Calculated properties

Calculations on a pair made of an O vacancy and the H interstitial in zircon (ZrSiO4) (charge -2, spin 1/2, about C1 symmetry, nucleus: O with 1 Si at 1.72 Å and 2 Zr at 2.11 to 2.23 Å, 3.81 Å from the atom with the most spin) with r2SCAN on HSE06 geometries yield a local spin population from Voronoi analysis of 0.015 electrons. With HSE06 on r2SCAN geometries, we obtain for an ordered alloy formed by replacing 1 out of every 16 Ge atoms with Ga in Ge (Fd-3m) (electrically neutral R3m cell of Ge15Ga, tensile test along [111], fully relaxed apart from the imposed strain) (remark: on a coarse k-mesh that may miss the band edges) an E_LUMO − E_HOMO at the r²SCAN σ_max (0 in case of carrier doping by the impurity) of 0.00 eV. With a mean-field microkinetic model on rev-vdW-DF2 (worse than guessing on published processes), we obtain for MoCl5/Si2H6 thermal ALD of MoSi2 on Mo/Si-terminated tetragonal MoSi2(110) (doses: 10 Pa for 2 s then 100 Pa for 10 s, with 5 s purges) (remark: this model missed its lab check; some by-products' volatility is assumed; no growth of MoSi2; that may be false, as this functional puts deposition too far uphill; the amount may depend on the film's assumed reach) a net Mo GPC at 100 °C of 0.00 atoms/nm², a net Si GPC at 100 °C of 0.00 atoms/nm², a net Mo GPC at 200 °C of 0.00 atoms/nm², a net Si GPC at 200 °C of 0.00 atoms/nm², a net Mo GPC at 300 °C of 0.10 atoms/nm² and a net Si GPC at 300 °C of 0.20 atoms/nm². With PBEsol on HSE06 geometries, we obtain for a pair made of C incorporated on the O sublattice and Zr incorporated on the Si sublattice in α-quartz SiO2 (charge +1, spin 1/2, about C1 symmetry, nucleus: Zr with 5 O at 1.89 to 2.58 Å and 1 C at 2.13 Å, part of the defect, 2.13 Å from the atom with the most spin) (remark: a lower, rearranged state exists) a ⁹¹Zr quadrupole coupling constant C_Q of 23.9 MHz and a local spin population from Voronoi analysis of 0.089 electrons. Calculations on interstitial N near the interface of SiO2 on Si3N4 (1.2 Å into the amorphous SiO2 from interface 1, bonded to 1 N at charge +3, bonded to 3 Si at charge -3) with HSE06 (remark: one site in one model; a metastable level; includes a wider rearrangement of the stack; the defect moves or rebonds away from this site; not converged with the cell's size; this method missed its lab check) yield a (-2/-3) charge transition level above the VBM of amorphous Si3N4 of 1.82 eV, an energy from the -2/-3 transition level up to the amorphous Si3N4 CBM of 2.62 eV, a (-2/-3) charge transition level above the VBM of amorphous SiO2 of 4.23 eV and an energy from the -2/-3 transition level up to the amorphous SiO2 CBM of 3.24 eV. Calculations on a Ga atom (neighbours O at 1.83, 1.92 and 1.96 Å; H at 1.51 Å; nearest metal Ga at 2.85 Å; 1.51 Å from the defect) at interstitial H (charge -1; as H on metal; nearest metals Ga at 1.5 Å, Ga at 2.4 Å, Ga at 3.1 Å, Ga at 3.2 Å and Ga at 3.3 Å) in amorphous Ga2O3 with LAK on r2SCAN geometries (remark: such values missed their lab check; a learned potential made the glass; usually not the lowest form at this charge; the sign means little, as η is near 1) yield a quadrupole interaction constant C_Q of the ⁷¹Ga nucleus of -38.5 MHz and an asymmetry η_Q of the quadrupole coupling tensor of 0.98. Calculations on gaseous Ni(CH2CHCH2)(CH3CH2O) with PW6B95-D3(BJ)//ωB97X-D3(BJ) yield a singlet–triplet energy difference (triplet minus singlet) of 31.5 kJ mol⁻¹. Calculations on the reaction Cu(P(CH3)3)(acac)* → Cu(CH3C(O)CHC(CH2)O)(P(CH3)3)* + H* on Al-terminated θ-CuAl2(001) precovered with 21.9 Cu per nm² (1.83 nm² cell, acac: acetylacetonate) with RPBE//rev-vdW-DF2 (remark: the surface itself rearranges; counts from the reactant's rearranged layer; the top may be too high, as its layer is in a higher form than the reactant's; the layer is metastable; the clean surface was searched harder than the layer; it binds differently on the clean surface) yield a change in transition-state energy from the clean surface, with both energies relative to the gas of 0.83 eV.